triclinic YbS₂Cl₂ (space group P1̄)
functional: r2SCAN+rVV10
Yb 5d PDOS per atom integrated over occupied states: 1.5
Yb 4f PDOS per atom integrated over occupied states: 13.6
ytterbium 4f band centre (filled states only, Fermi level at zero): -0.73 eV
S 3p PDOS per atom integrated over occupied states: 4.1
sulfur 3p band centre (filled states only, Fermi level at zero): -3.92 eV
Cl 3p PDOS per atom integrated over occupied states: 5.4

orthorhombic PdAu₆Sn intermetallic (space group Amm2)
functional: r2SCAN meta-GGA
Sn 5p PDOS per atom integrated over occupied states: 2.8
tin 5p band centre (filled states only, Fermi level at zero): -4.33 eV

NbIr4Zn3 (space group P4/mmm)
functional: r2SCAN meta-GGA
Nb 4d PDOS per atom integrated over occupied states: 4.2
niobium 4d band centre (filled states only, Fermi level at zero): -3.90 eV
Ir 5d PDOS per atom integrated over occupied states: 8.3
iridium 5d band centre (filled states only, Fermi level at zero): -3.00 eV
Zn 3d PDOS per atom integrated over occupied states: 10
zinc 3d band centre (filled states only, Fermi level at zero): -7.21 eV

orthorhombic Mg₃Pd₄Ga₄ intermetallic (space group Immm)
functional: r2SCAN meta-GGA
Pd 4d PDOS per atom integrated over occupied states: 9.4
palladium 4d band centre (filled states only, Fermi level at zero): -3.56 eV
Ga 4s PDOS per atom integrated over occupied states: 1.3
gallium 4s band centre (filled states only, Fermi level at zero): -6.23 eV
Ga 4p PDOS per atom integrated over occupied states: 2.3
gallium 4p band centre (filled states only, Fermi level at zero): -3.38 eV

monoclinic lead bismuth iron oxide (Pb₂BiFeO₆) (space group C2/m)
functional: r2SCAN+U
Pb 6s PDOS per atom integrated over occupied states: 1.9
occupied Pb 6s band centre relative to the VBM: -5.57 eV
Pb 6p PDOS per atom integrated over occupied states: 0.9
occupied Pb 6p band centre relative to the VBM: -3.01 eV
Bi 6s PDOS per atom integrated over occupied states: 1.0
occupied Bi 6s band centre relative to the VBM: -9.43 eV

triclinic (NO)(IF₅)(NO₃) (space group P1̄)
functional: r2SCAN+rVV10
N 2p PDOS per atom integrated over occupied states: 2.1
occupied N 2p band centre relative to the VBM: -7.90 eV
I 5p PDOS per atom integrated over occupied states: 1.8
occupied I 5p band centre relative to the VBM: -6.54 eV
O 2p PDOS per atom integrated over occupied states: 4.1
occupied O 2p band centre relative to the VBM: -3.94 eV

hexagonal cerium iridium aluminum hydride (CeIrAlH₂) (space group P6₃/mmc)
functional: r2SCAN meta-GGA
Al 3p PDOS per atom integrated over occupied states: 1.9
aluminum 3p band centre (filled states only, Fermi level at zero): -2.68 eV
H 1s PDOS per atom integrated over occupied states: 1.1
hydrogen 1s band centre (filled states only, Fermi level at zero): -5.97 eV

Ca6Ag2S (space group P21/c)
functional: r2SCAN meta-GGA
Ag 4d PDOS per atom integrated over occupied states: 9.9
silver 4d band centre (filled states only, Fermi level at zero): -5.06 eV
S 3p PDOS per atom integrated over occupied states: 5.5
sulfur 3p band centre (filled states only, Fermi level at zero): -4.54 eV

hexagonal sodium silver arsenide (Na₅AgAs₂) (space group P6₃/mmc)
functional: r2SCAN+rVV10
Ag 4d PDOS per atom integrated over occupied states: 9.8
occupied Ag 4d band centre relative to the VBM: -4.68 eV
As 4s PDOS per atom integrated over occupied states: 1.7
occupied As 4s band centre relative to the VBM: -9.79 eV
As 4p PDOS per atom integrated over occupied states: 4.6
occupied As 4p band centre relative to the VBM: -1.34 eV

monoclinic cesium thallium neptunium selenide (Cs₃TlNp₂Se₆) (space group C2/m)
functional: r2SCAN+rVV10
Np 5f PDOS per atom integrated over occupied states: 3.9
occupied Np 5f band centre relative to the VBM: -1.21 eV
Se 4p PDOS per atom integrated over occupied states: 4.7
occupied Se 4p band centre relative to the VBM: -2.01 eV

tetragonal YPd₂GeSi (space group I4mm)
functional: r2SCAN meta-GGA
Y 4d PDOS per atom integrated over occupied states: 2.0
yttrium 4d band centre (filled states only, Fermi level at zero): -2.55 eV
Pd 4d PDOS per atom integrated over occupied states: 9.3
palladium 4d band centre (filled states only, Fermi level at zero): -3.78 eV
Ge 4s PDOS per atom integrated over occupied states: 1.3
germanium 4s band centre (filled states only, Fermi level at zero): -9.38 eV

cubic indium gallium fluoride (In₃GaF₆) (space group Fm3̄m)
functional: r2SCAN meta-GGA
In 5s PDOS per atom integrated over occupied states: 1.8
occupied In 5s band centre relative to the VBM: -2.22 eV
In 5p PDOS per atom integrated over occupied states: 0.5
occupied In 5p band centre relative to the VBM: -4.36 eV
Ga 4s PDOS per atom integrated over occupied states: 0.4
occupied Ga 4s band centre relative to the VBM: -7.74 eV